compound  symmetry  system  theory  remark  result
MgHg3S2SeTe  Cm  -  HISS  -  theoretical band gap 0.8 eV
BaAuP  I41md  -  HSE06  doubtful: the gap is so narrow that the bands may be crossed or inverted  theoretical smallest direct gap 0.115 eV
Zn2Ga2O5  R3m  -  MACE-MPA-0+D3(BJ) (machine-learned potential)  -  bulk modulus 164 GPa
LiNaGa2S4  I-4  -  optB86b-vdW  -  formation energy -1.1 eV/atom
Sr2IrGe  Amm2  -  WC  -  density of states within about 0.2 eV of the Fermi level 0.570 states/eV per atom; mean Fermi velocity 3.794 10⁵ m/s
Sc2In2YN5  R-3m  -  PBEsol  -  formation energy -1.1 eV/atom
Hf2Ge  I4/mcm  -  HISS  -  lowest optical phonon at the zone centre (negative if imaginary) 80.47 cm⁻¹
ScTaN2  R3m  -  HSE06  doubtful  theoretical band gap 0.3 eV
Li2BaSe2  P-3m1  -  r2SCAN  -  volume 26 Å³/atom
SrPtAuIn  R3m  -  PBEsol  -  elastic Debye temperature 186.4 K
chalcopyrite ZnGeSb2  I-42d  +3% biaxial strain in the (001) plane  LDA  -  energy relative to the unstrained cell 12.32 meV/atom; mean in-plane stress, positive in tension 2.331 GPa
Cs2SrCdCl6  Fm-3m  +0.8% (110) biaxial strain  PBEsol+D3  -  theoretical band gap 4.2 eV